According to ωB97M-V//ωB97X-D3(BJ), the gas-phase dissociative electron attachment e⁻ + HNsBu2 → CH3CH2CH(CH3)NH⁻ + CH3CHCH2CH3 (parent molecule: di-sec-butylamine) (remark: not checked against measurements) has a reaction threshold energy from thermochemistry at 0 K of 2.67 eV. According to HSE06 on r2SCAN geometries, an O atom (bonded to 4 In; 2.27 Å from the defect) at an O vacancy holding one H (charge -1; as H on metal; the missing O was bonded to 4 In; nearest metals In at 1.7 Å, In at 2.2 Å, In at 2.3 Å, In at 2.6 Å and In at 3.7 Å) in amorphous InGaZnO_x (In/Ga/Zn molar ratio 5/1/6) (remark: such values missed their lab check; a learned potential made the glass; it may ionize in a larger cell; metals trap two of the electrons, and in HSE06 such forms are almost never as stable as charge +1) has a ¹⁷O NMR quadrupolar coupling parameter C_Q of -2.24 MHz. According to scalar-relativistic PBE0, a neutral P atom interacting with a neutral S atom in vacuum (lowest-lying state found, measured from the free-atom dissociation limit) (remark: not checked against measurements) has an interatomic potential energy U(r) at r = 1.5 Å of 0.625 eV, an interatomic potential energy U(r) at r = 1.6 Å of -2.143 eV and an interatomic potential energy U(r) at r = 1.8 Å of -4.337 eV. At the PBEsol level, the Al vacancy on Al/Rh-terminated CsCl-type RhAl(211) (ideal cut) (remark: the same calculation in r2SCAN missed its lab check on pure metals' adatoms; this ideal face wouldn't be stable in equilibrium) shows a migration energy along [011̄] of 1.64 eV, an E_f + Em, diffusion ∥ [011̄], stoichiometric, 300 °C of 2.92 eV, a migration energy Em for motion across [011̄] of 2.90 eV and a ΔEf + ΔEm for diffusive transport perpendicular to [011̄], stoichiometric crystal at 300 °C of 4.19 eV.